First-principles data

When a C atom (bonded to 4 Si at 1.83 to 1.90 Å; 2.2 Å from the defect's centre; 4.0 Å into the 4H-SiC from the interface at the Si face (0001) of 4H-SiC) at interstitial H (charge -1; 2.5 Å into the 4H-SiC from the interface at the Si face (0001) of 4H-SiC) in a stack of nitrided SiO2 on the (0001) and (000-1) faces of 4H-SiC is calculated with HSE06 (remark: one small model of the interface), the q_C (IAO, ground state) is -1.10 e.